First-principles data

Q: What does r2SCAN give for La2Rh3Ge5 (Ibam, #72)?
A: The net spin moment is 0.00 μB per atom.

Task: estimate the r2SCAN+U result for PbCu2(SeO3)3 (P-1, #2).
Answer: net spin moment 0.00 μB per atom

Q: What does r2SCAN give for VIr2Zn (P4/mmm, #123)?
A: The net spin moment is 0.15 μB per atom.

Task: estimate the r2SCAN+U+rVV10 result for CsPbFe2Cl8 (P-1).
Answer: net spin moment 0.75 μB per atom